compound; space group; theory; remark; mixing enthalpy with respect to Pnma PtGe and Pnma PtAl [meV atom⁻¹]
Al₃Pt₄Ge; No. 6; PET-OMAD-S (machine-learned potential); doubtful: the cell and its end members may not have kept one structure; 0.152